Computed values

PBE0-D3(BJ) run on gas-phase reaction BCl2I → BCl2 + I finished: B-I distance to the leaving ligand in the reactant = 2.118 Å, total Wiberg-Mayer bond order to the leaving ligand = 1.23, relaxed force constant of the bond that breaks = 230 N/m, Bader charge on the leaving ligand in the reactant = -0.22 e, electronic dissociation energy to unrelaxed fragments = 363 kJ/mol